Simulation summary

orthorhombic LuNiIn2 in Cmcm / PBEsol / density of states N(E) averaged over approximately E_F ± 0.2 eV: 0.423 states/eV per atom
orthorhombic MoFe3 in Pmmn / PBEsol / density of states N(E) averaged over approximately E_F ± 0.2 eV: 1.210 states/eV per atom / near-E_F spin polarization: -17.83 % / largest local spin magnetic moment μ_spin: 0.619 μ_B
tetragonal AgNi in P4/mmm / WC / density of states N(E) averaged over approximately E_F ± 0.2 eV: 1.463 states/eV per atom / mean Fermi speed: 2.446 10⁵ m/s / near-E_F spin polarization: -55.61 % / largest local spin magnetic moment μ_spin: 0.289 μ_B
tetragonal Ti4WCu3 in P4/mmm / mBEEF / density of states N(E) averaged over approximately E_F ± 0.2 eV: 0.784 states/eV per atom / near-E_F spin polarization: 4.29 % / largest local spin magnetic moment μ_spin: 0.826 μ_B
tetragonal Sr2RhCdN in P4/mmm, +2% uniaxial strain along [001], other dimensions held / revTPSS / density of states N(E) averaged over approximately E_F ± 0.2 eV: 0.420 states/eV per atom
Cu8Ge in I4/mmm, at 5 GPa / r2SCAN / density of states N(E) averaged over approximately E_F ± 0.2 eV: 0.266 states/eV per atom
HfWN in P4/nmm / LDA / density of states N(E) averaged over approximately E_F ± 0.2 eV: 0.400 states/eV per atom
hexagonal V3In in P63/mmc / vdW-DF3-opt2 (remark: doubtful: the average over energy may be far from the value at the Fermi level itself, and can even change the other way) / density of states N(E) averaged over approximately E_F ± 0.2 eV: 1.470 states/eV per atom
Co5Pd3 in R3m, at 5 GPa / r2SCAN+rVV10 / density of states N(E) averaged over approximately E_F ± 0.2 eV: 0.817 states/eV per atom / near-E_F spin polarization: -65.30 % / largest local spin magnetic moment μ_spin: 2.141 μ_B
trigonal Y3PSb2 in P-3m1, +0.75% biaxial strain in the (0001) plane / LAK / density of states N(E) averaged over approximately E_F ± 0.2 eV: 0.120 states/eV per atom
monoclinic Zr3Pt2Si4 in C2/m, +1.5% biaxial strain in the (010) plane / r2SCAN / density of states N(E) averaged over approximately E_F ± 0.2 eV: 0.280 states/eV per atom / energy relative to the unstrained structure: 5.476 meV per atom / mean in-plane stress (negative in compression): 3.336 GPa
Zr4C2AsO in R-3m / LDA / density of states N(E) averaged over approximately E_F ± 0.2 eV: 0.387 states/eV per atom
monoclinic TaNbWS6 in Cm / TASK (remark: doubtful) / density of states N(E) averaged over approximately E_F ± 0.2 eV: 0.255 states/eV per atom
TiAg8 in I4/mmm / HSE06 (remark: doubtful: the cell isn't fully relaxed) / density of states N(E) averaged over approximately E_F ± 0.2 eV: 0.462 states/eV per atom / near-E_F spin polarization: 33.53 % / largest local spin magnetic moment μ_spin: 1.671 μ_B
WC-type tungsten mononitride, +4.5% shear strain between [0001] and [1-100] / HSE03 / density of states N(E) averaged over approximately E_F ± 0.2 eV: 0.462 states/eV per atom / mean Fermi speed: 7.580 10⁵ m/s / energy relative to the unstrained structure: 8.754 meV per atom / shear stress σ_s: 5.908 GPa
hexagonal tantalum digermanide (TaGe2) in P6222 / r2SCAN / density of states N(E) averaged over approximately E_F ± 0.2 eV: 0.342 states/eV per atom / Hill-averaged shear modulus G_H: 117.6 GPa / Young's modulus E in the Hill approximation: 284.8 GPa / C11: 297.7 GPa / C12: 78.14 GPa / C13: 79.80 GPa